First-principles data

V4AuCuC2 (P-6m2)
functional: HISS
density of states within about 0.4 eV of the Fermi level: 0.487 states/eV per atom

MoNi5(10-10) (P-62m), d_slab = 15.1 Å
functional: r2SCAN meta-GGA
density of states within about 0.2 eV of the Fermi level: 1.138 states/eV per atom

Pt3Ni2Au(110) (P4/mmm), d_slab = 7.7 Å
functional: r2SCAN meta-GGA
density of states within about 0.2 eV of the Fermi level: 0.904 states/eV per atom
spin polarisation near the Fermi level: -48.13 %
largest spin moment on one atom: 1.067 μB

CaAgCuSi2(100) (I-4m2), d_slab = 8.2 Å
functional: r2SCAN+rVV10+SOC
density of states within about 0.2 eV of the Fermi level: 0.324 states/eV per atom

FePt5(110) (P4/mmm), d_slab = 3.9 Å
functional: GGA-PBEsol
surface energy: 2.35 J/m2

BaPd2GaSb (P4/nmm), (100) surface, 6.9 Å film
functional: GGA-PBEsol
theoretical band gap: 0.00 eV

TiV2SnO (Cmcm)
functional: r2SCAN meta-GGA
mean distance from V to its 2 nearest neighbours: 2.048 Å

Sr4SiGeO8 (Cmmm)
functional: HSE06 hybrid DFT
density: 5.512 g/cm³
mean distance to the nearest neighbour: 2.037 Å
lattice constant a: 5.326 Å
lattice constant b: 12.30 Å
lattice constant c: 5.326 Å
mean distance from Si to its 6 nearest neighbours: 1.824 Å

SrMg5Te2Se4 (C2)
functional: HSE06 hybrid DFT
volume: 24.0 Å³/atom

Ta2CSi (P63/mmc)
functional: GGA-PBEsol
density of states within about 0.4 eV of the Fermi level: 0.346 states/eV per atom

KPdH (Cmcm)
functional: MACE-MPA-0 (machine-learned potential)
bulk modulus: 17 GPa

RuCu5 (C2/m)
functional: vdW-DF3-opt1
density of states within about 0.4 eV of the Fermi level: 0.531 states/eV per atom

AgPd4Sn (R3)
functional: r2SCAN meta-GGA
transverse speed of sound in a polycrystal: 1.945 km/s
elastic Debye temperature: 259.0 K

Ta5Nb3Co (Imm2)
functional: HSE06 hybrid DFT
volume: 17.1 Å³/atom

Ba2Cu6P3 (P-62m), Ca_Ba center, 1 in every 6 substituted
functional: r2SCAN+SOC
density of states within about 0.4 eV of the Fermi level: 0.204 states/eV per atom

Pb3SeTe2 (Immm), Cl substituting for Te, 25% Cl
functional: r2SCAN meta-GGA
theoretical widest gap near the Fermi level: 0.580 eV
theoretical gap between filled and empty levels: 0.000 eV